Calculated properties

Formula & Space group & System & Functional & Remark & Result \\
\hline
BiSbSeTe2 & - & Zn_Sb defect in a sheet, 14.3% Zn-doped & PBE & - & distance between the outermost atomic planes 7.254 Å; average distance from the dopant site to its 6 nearest neighbors 3.254 Å; change in the in-plane area per atom -0.550 % \\
SnS2 & - & neutral S vacancy in a sheet, 36-atom cell & PBEsol & - & distance between the outermost atomic planes 3.336 Å; average outward displacement of the defect's nearest neighbors 0.091 Å; largest displacement magnitude among host-lattice atoms 0.565 Å \\
Hf3S5Te & - & neutral S vacancy (site 4 of 5) in a sheet, 27-atom cell & PBE & - & distance between the outermost atomic planes 3.524 Å; average outward displacement of the defect's nearest neighbors 0.324 Å; largest displacement magnitude among host-lattice atoms 0.336 Å \\
AsPTe3 & - & V_Te^{0} defect (next to 3 P) in a sheet, 30-atom supercell & PBE & - & distance between the outermost atomic planes 6.005 Å \\
SnGeS4 & - & Al substituting for Ge in a sheet, 16.7% Al & PBEsol & - & distance between the outermost atomic planes 2.936 Å; average distance from the dopant site to its 6 nearest neighbors 2.450 Å; change in the in-plane area per atom -0.546 % \\
titanium hydride (TiH2) & - & (101) surface slab, approximately 8 Å thick, with O on the outermost H sites & PBEsol & - & distance between the outermost atomic planes 6.763 Å; nearest-neighbour distance from a substitution site to the rest of the slab 1.963 Å \\
CuHFCl & R3m & sheet, 4 layers & PBE+D3(BJ) & - & distance between the outermost atomic planes 20.06 Å; average interlayer distance d 5.608 Å \\
BiScSeTe2 & - & neutral Se-on-Te antisite (next to 2 Bi and 1 Sc) in a sheet, 20-atom cell & PBEsol & - & distance between the outermost atomic planes 7.061 Å; average outward displacement of the defect's nearest neighbors -0.027 Å; largest displacement magnitude among host-lattice atoms 0.087 Å \\
ScHO2 & Cmc21, #36 & freestanding sheet, 3L & rev-vdW-DF2 & - & distance between the outermost atomic planes 19.21 Å; average interlayer distance d 6.490 Å \\
GaTe & - & neutral Ga-on-Te antisite in a sheet, 36-atom cell & PBEsol & - & distance between the outermost atomic planes 5.039 Å; average outward displacement of the defect's nearest neighbors 0.063 Å; largest displacement magnitude among host-lattice atoms 0.090 Å \\
Sn4SSe7 & - & V_Se^{0} defect (site 7 of 7) in a sheet, 36-atom supercell & PBE & - & distance between the outermost atomic planes 3.411 Å; average outward displacement of the defect's nearest neighbors 0.292 Å; largest displacement magnitude among host-lattice atoms 0.357 Å \\
Cd2SnO4 & - & (010) film, about 10 Å thick & PBEsol & doubtful & distance between the outermost atomic planes 8.590 Å \\
YCI & - & V_Y^{0} defect in a sheet, 24-atom supercell & r2SCAN & - & distance between the outermost atomic planes 6.998 Å; average outward displacement of the defect's nearest neighbors 0.135 Å; largest displacement magnitude among host-lattice atoms 0.186 Å \\
Ga2TeSe & - & Cd_Ga defect (next to 1 Ga and 3 Te) in a sheet, 25% Cd-doped & r2SCAN & - & distance between the outermost atomic planes 5.461 Å; average distance from the dopant site to its 4 nearest neighbors 2.772 Å; change in the in-plane area per atom -2.450 % \\
LaLuTe6 & - & Se_Te defect (next to 1 La and 4 Lu) in a sheet, in-plane strain εxx = εyy = +2.4%, 8.33% Se & PBEsol & - & distance between the outermost atomic planes 8.946 Å; average distance from the dopant site to its 5 nearest neighbors 3.193 Å; change in the in-plane area per atom 0.000 % \\
BiSb3Se3Te3 & - & Se_Sb^{0} defect (next to 3 Se and 3 Te) in a sheet, 20-atom supercell & PBEsol & - & distance between the outermost atomic planes 7.556 Å; average outward displacement of the defect's nearest neighbors 0.052 Å; largest displacement magnitude among host-lattice atoms 0.822 Å \\
ZrTiSnSe6 & - & I substituting for Se (next to 2 Sn and 1 Ti) in a sheet, 5.56% I & PBEsol & - & distance between the outermost atomic planes 3.564 Å; average distance from the dopant site to its 3 nearest neighbors 3.019 Å; change in the in-plane area per atom 0.951 % \\
Nb2CS2 & - & P substituting for S in a sheet, 12.5% P & r2SCAN & - & distance between the outermost atomic planes 5.703 Å; average distance from the dopant site to its 3 nearest neighbors 2.531 Å; change in the in-plane area per atom -0.430 % \\
α-HgI2 & P42/nmc & sheet, 2 layers & r2SCAN+D3(BJ) & doubtful & distance between the outermost atomic planes 9.943 Å \\
Zn2PI & - & V_I^{0} defect in a sheet, 36-atom supercell & PBE & - & distance between the outermost atomic planes 4.019 Å; average outward displacement of the defect's nearest neighbors -0.632 Å; largest displacement magnitude among host-lattice atoms 0.790 Å \\
Al3Ga2InTe6 & - & Al_Ga^{0} defect in a sheet, 36-atom supercell & PBE & - & distance between the outermost atomic planes 5.186 Å; average outward displacement of the defect's nearest neighbors 0.014 Å; largest displacement magnitude among host-lattice atoms 0.048 Å \\
Na2HCl & - & (11-20) film, about 7 Å thick ({110} on the underlying cubic axes), with F for the outermost Cl & PBEsol & - & distance between the outermost atomic planes 5.170 Å; nearest-neighbour distance from a substitution site to the rest of the slab 2.264 Å \\
alpha-AgF2 & Pbca & sheet, 2 layers & PBE+D3(BJ) & doubtful & distance between the outermost atomic planes 4.504 Å \\
WSTe & - & Sb_Te defect in a sheet, 8.33% Sb-doped & PBE & - & distance between the outermost atomic planes 3.450 Å; average distance from the dopant site to its 3 nearest neighbors 2.789 Å; change in the in-plane area per atom 0.574 % \\